Computed values

Crystal; Symmetry; Method; Formation energy [eV/atom]
orthorhombic GeNbO₆Sc; No. 30; DFT (r2SCAN); -2.78
tetragonal BiBr₂Cs; No. 123; DFT (r2SCAN); -1.04